## Ruddlesden–Popper Sr4Cr3O10, S(O) (site 4 of 4), S doping level: 10%
r2SCAN results
remark: not the ground state
density of states within about 0.4 eV of the Fermi level: 0.326 states/eV per atom
spin polarisation near the Fermi level: 99.97 %
net spin moment of the cell: 6 μB
largest spin moment on one atom: 1.933 μB